Calculated properties

We ran r²SCAN on La2TiIr4Ge3 (No. 115) and found that its stiffness coefficient c11 is 228 GPa, its stiffness coefficient c12 is 126 GPa, its stiffness coefficient c13 is 125 GPa, its stiffness coefficient c33 is 225 GPa, its stiffness coefficient c44 is 55.3 GPa and its stiffness coefficient c66 is 67.1 GPa.